bare (110) face of tungsten, reaction [C4H9S]* + Mo(PhEt)2 → [C4H9S]Mo(PhEt)* + PhEt (Mo(PhEt)2 = bis(ethylbenzene)molybdenum) at a full inhibitor layer of butanethiol (bound by BuSH → C4H9S* + ½ H2; 6.1 per nm²), less one molecule per cell,, 1.48 nm² supercell, gas pressure 10 Pa by transition-state theory on rev-vdW-DF2//r2SCAN+rVV10 (remark: not checked against measurements; a structure isn't fully relaxed; from a constrained structure, not a true saddle; the final products' energy is unknown; the reference layer relaxed to a lower form; with estimated vibrations) → log10 of the net rate per site in s⁻¹, ignoring competing reactions (150 °C) -62.1, log10 of the net rate per site in s⁻¹, ignoring competing reactions (250 °C) -50.8, log10 of the net rate per site in s⁻¹, ignoring competing reactions (350 °C) -43.1
amorphous SiO2 film surface with an areal OH density of 4.1/nm², reaction O-H* + Ru(EtCp)(NC4H4) → O-Ru(EtCp)* + pyrrole (Ru(EtCp)(NC4H4) = (ethylcyclopentadienyl)(pyrrolyl)ruthenium) at a full inhibitor layer of (dimethylamino)trimethylsilane (bound by SiMe3(NMe2) + H* → SiC3H9* + C2H7N; 2.8 per nm²), 1.45 nm² supercell, gas pressure 10 Pa by transition-state theory on ωB97M-V//r2SCAN+rVV10 (remark: not checked against measurements; one patch of a glass that a learned potential made; the slab has a lower form; with estimated vibrations) → log10 of the net rate per site in s⁻¹, ignoring competing reactions (150 °C) -7.5, log10 of the net rate per site in s⁻¹, ignoring competing reactions (250 °C) -5.4, log10 of the net rate per site in s⁻¹, ignoring competing reactions (350 °C) -4.0
bare (111) face of copper, reaction Ru(PhEt)(Et-chd) → Ru(PhEt)* + Et-chd* (Ru(PhEt)(Et-chd) = (1-ethyl-1,4-cyclohexadiene)(ethylbenzene)ruthenium) at a full inhibitor layer of acetylacetone (enol) (bound by Hacac → C5H7O2* + ½ H2; 2.7 per nm²), 1.48 nm² supercell, gas pressure 10 Pa by transition-state theory on r2SCAN+rVV10 (remark: not checked against measurements; a by-product's leaving isn't counted; a spectator ligand has slipped on or left its metal; an unconfirmed saddle; the inhibitors move aside, over an unknown barrier; with estimated vibrations) → log10 of the net rate per site in s⁻¹, ignoring competing reactions (150 °C) -20.9, log10 of the net rate per site in s⁻¹, ignoring competing reactions (250 °C) -16.8, log10 of the net rate per site in s⁻¹, ignoring competing reactions (350 °C) -14.0
amorphous HfO2 with 6.7 OH per nm², reaction HfCl4 → HfCl3* + Cl* at a full inhibitor layer of phenylphosphonic acid (bound by PhPO3H2 + OH* → PC6H5O3* + H* + H2O; 3.3 per nm²), less one molecule per cell,, 1.19 nm² cell, gas at 10 Pa by transition-state theory on optB88-vdW//r2SCAN+rVV10 (remark: not checked against measurements; in the adsorbed product the ligand only bridges to the surface; one patch of a glass that a learned potential made; the product can fall back, so it assumes a further step that takes 1 s; with estimated vibrations) → log10 of the net rate per site in s⁻¹, ignoring competing reactions (150 °C) -6.6, log10 of the net rate per site in s⁻¹, ignoring competing reactions (250 °C) -5.2, log10 of the net rate per site in s⁻¹, ignoring competing reactions (350 °C) -5.2
bare (0001) face of ruthenium, reaction Hf(NMe2)4 → Hf(NMe2)3* + NMe2* (Hf(NMe2)4 = tetrakis(dimethylamido)hafnium) at a full inhibitor layer of butylsilane (bound by SiH3(nBu) → SiC4H10* + H2; 6.3 per nm²), less one molecule per cell,, 1.57 nm² supercell, gas pressure 10 Pa by transition-state theory on optB88-vdW//r2SCAN+rVV10 (remark: not checked against measurements; a surface atom is drawn up, over an unknown barrier; from a constrained structure, not a true saddle; the final products' energy is unknown; the reference layer relaxed to a lower form; with estimated vibrations) → log10 of the net rate per site in s⁻¹, ignoring competing reactions (150 °C) -76.6, log10 of the net rate per site in s⁻¹, ignoring competing reactions (250 °C) -63.2, log10 of the net rate per site in s⁻¹, ignoring competing reactions (350 °C) -54.1
clean TiN(100) surface, reaction [C5H4N]* + Mo(cht)(CO)3 → [C5H4N]Mo(cht)(CO)2* + CO (Mo(cht)(CO)3 = tricarbonyl(cycloheptatriene)molybdenum) at a full inhibitor layer of pyridine (bound by pyridine → C5H4N* + ½ H2; 4.5 per nm²), less one molecule per cell,, 1.78 nm² supercell, gas pressure 10 Pa by transition-state theory on optB88-vdW//r2SCAN+rVV10 (remark: not checked against measurements; a spectator ligand has slipped on or left its metal; its electronic state is in doubt; with estimated vibrations) → log10 of the net rate per site in s⁻¹, ignoring competing reactions (150 °C) -27.7, log10 of the net rate per site in s⁻¹, ignoring competing reactions (250 °C) -23.1, log10 of the net rate per site in s⁻¹, ignoring competing reactions (350 °C) -19.9